| crystal | system | method | remark | result |
|---|---|---|---|---|
| reaction of adsorbed Mo(OH) with adsorbed H to give adsorbed Mo and adsorbed H<sub>2</sub>O on the (111) surface of molybdenum | - | harmonic transition-state theory on r2SCAN+rVV10//rev-vdW-DF2 | the same calculation in rev-vdW-DF2 missed its lab check on barriers; the saddle is only one stage's, and another may be higher; DFT didn't follow the whole path | log10 of the forward rate constant in s⁻¹ (200 °C, per site at unit coverages) -7.8; log10 of the forward rate constant in s⁻¹ (300 °C, per site at unit coverages) -4.1; log10 of the forward rate constant in s⁻¹ (400 °C, per site at unit coverages) -1.5; log10 of the backward rate constant in s⁻¹ (300 °C, per site at unit coverages) 9.7 |
| the reaction CCHCH2CCCH2CH2CHO* → CCHCH2CCCH2CH2CO* + H* on Ru(0001) | - | harmonic transition-state theory on RPBE//rev-vdW-DF2 | - | log10 of the forward rate constant in s⁻¹ (200 °C) 11.8; log10 of the forward rate constant in s⁻¹ (300 °C) 12.2; log10 of the forward rate constant in s⁻¹ (400 °C) 12.4; log10 of the backward rate constant in s⁻¹ (300 °C, per site at unit coverages) 5.8 |
| reaction IrO(EtCp)* → IrO* + (EtCp)* on Ir(211) | - | harmonic transition-state theory on RPBE//rev-vdW-DF2 | no saddle, as the path falls straight to the products | log10 of the forward rate constant in s⁻¹ (200 °C) 10.8; log10 of the forward rate constant in s⁻¹ (300 °C) 11.1; log10 of the forward rate constant in s⁻¹ (400 °C) 11.4; log10 of the backward rate constant in s⁻¹ (300 °C, per site at unit coverages) 0.0 |
| reaction CF3C(O)2CHC(CF3)O* → hfac* + O* on Rh(211) | hfac: hexafluoroacetylacetonate | harmonic transition-state theory on optB88-vdW//rev-vdW-DF2 | the same calculation in rev-vdW-DF2 missed its lab check on barriers | log10 of the forward rate constant in s⁻¹ (200 °C) 10.3; log10 of the forward rate constant in s⁻¹ (300 °C) 11.0; log10 of the forward rate constant in s⁻¹ (400 °C) 11.4; log10 of the backward rate constant in s⁻¹ (300 °C, per site at unit coverages) 2.4 |
| reaction CoCl* → Co* + Cl* on Si-terminated CoSi2(111) precovered with 2.7 Co per nm² | slab area 1.12 × 10⁻¹⁴ cm² per cell | harmonic transition-state theory on r2SCAN+rVV10//rev-vdW-DF2 | the same calculation in rev-vdW-DF2 missed its lab check on clean surfaces' barriers; may include the slab's own magnetism; the program warned about an electronic state | log10 of the forward rate constant in s⁻¹ (200 °C) 10.7; log10 of the forward rate constant in s⁻¹ (300 °C) 11.2; log10 of the forward rate constant in s⁻¹ (400 °C) 11.5; log10 of the backward rate constant in s⁻¹ (300 °C, per site at unit coverages) 13.1 |
| CCHCHCHCHC* → CCHCHCCHC* + H* on the Si-terminated C54-TiSi<sub>2</sub>(111) surface | - | harmonic transition-state theory on r2SCAN+rVV10//rev-vdW-DF2 | the same calculation in rev-vdW-DF2 missed its lab check on barriers; the surface itself rearranges; the barrier may be far too high, as the path may not begin at the reactant's lowest pose | log10 of the forward rate constant in s⁻¹ (200 °C) 0.6; log10 of the forward rate constant in s⁻¹ (300 °C) 2.7; log10 of the forward rate constant in s⁻¹ (400 °C) 4.2; log10 of the backward rate constant in s⁻¹ (300 °C, per site at unit coverages) 0.5 |
| SiCH3(a) → CH3(a) + Si(a) on the Ni(111) facet | - | harmonic transition-state theory on optB88-vdW//rev-vdW-DF2 | the same calculation in rev-vdW-DF2 missed its lab check on barriers | log10 of the forward rate constant in s⁻¹ (200 °C) -1.5; log10 of the forward rate constant in s⁻¹ (300 °C) 1.0; log10 of the forward rate constant in s⁻¹ (400 °C) 2.8; log10 of the backward rate constant in s⁻¹ (300 °C, per site at unit coverages) 7.3 |
| the reaction cyclo[CCHCHCHCH]* → cyclo[CCHCCHCH]* + H* on N-terminated ε-TaN(10-11) | - | harmonic transition-state theory on optB88-vdW//rev-vdW-DF2 | the same calculation in rev-vdW-DF2 missed its lab check on barriers | log10 of the forward rate constant in s⁻¹ (200 °C) -4.3; log10 of the forward rate constant in s⁻¹ (300 °C) -1.4; log10 of the forward rate constant in s⁻¹ (400 °C) 0.8; log10 of the backward rate constant in s⁻¹ (300 °C, per site at unit coverages) -0.4 |
| ring ligand loss from adsorbed Ni(cyclo[CCHCHCHCH]) to give Ni* and cyclo[CCHCHCHCH]* on the Si termination of NiSi<sub>2</sub>(111) | - | harmonic transition-state theory on RPBE//rev-vdW-DF2 | no saddle was found on the path | log10 of the forward rate constant in s⁻¹ (200 °C) 5.6; log10 of the forward rate constant in s⁻¹ (300 °C) 7.0; log10 of the forward rate constant in s⁻¹ (400 °C) 8.0; log10 of the backward rate constant in s⁻¹ (300 °C, per site at unit coverages) 9.9 |
| surface reaction MoO<sub>2</sub>(NH<sub>3</sub>)Br(ads) → MoO<sub>2</sub>(HBr)(NH<sub>2</sub>)(ads) on Mo/N-terminated β-Mo<sub>2</sub>N(001) | - | harmonic transition-state theory on rev-vdW-DF2 | this method missed its lab check on barriers; only an estimate, as no saddle converged | log10 of the forward rate constant in s⁻¹ (200 °C) -26.6; log10 of the forward rate constant in s⁻¹ (300 °C) -19.4; log10 of the forward rate constant in s⁻¹ (400 °C) -14.4; log10 of the backward rate constant in s⁻¹ (300 °C) -8.3 |
| the reaction WOF4* + SiI3* → WOF3* + SiFI3* on Si-terminated tetragonal WSi2(112) | - | harmonic transition-state theory on r2SCAN+rVV10//rev-vdW-DF2 | the same calculation in rev-vdW-DF2 missed its lab check on barriers; further bonds break past the saddle | log10 of the forward rate constant in s⁻¹ (200 °C, per site at unit coverages) 8.2; log10 of the forward rate constant in s⁻¹ (300 °C, per site at unit coverages) 9.0; log10 of the forward rate constant in s⁻¹ (400 °C, per site at unit coverages) 9.6; log10 of the backward rate constant in s⁻¹ (300 °C, per site at unit coverages) -0.2 |
| the reaction CNCO* → CN* + CO* on Co(0001) | - | harmonic transition-state theory on RPBE//rev-vdW-DF2 | - | log10 of the forward rate constant in s⁻¹ (200 °C) 4.1; log10 of the forward rate constant in s⁻¹ (300 °C) 5.6; log10 of the forward rate constant in s⁻¹ (400 °C) 6.6; log10 of the backward rate constant in s⁻¹ (300 °C, per site at unit coverages) -0.7 |
| the reaction PH* → H* + P* on Ni-terminated δ-Ni2Si(100) (axes b < a < c) | - | harmonic transition-state theory on RPBE//rev-vdW-DF2 | - | log10 of the forward rate constant in s⁻¹ (200 °C) 13.0; log10 of the forward rate constant in s⁻¹ (300 °C) 13.1; log10 of the forward rate constant in s⁻¹ (400 °C) 13.1 |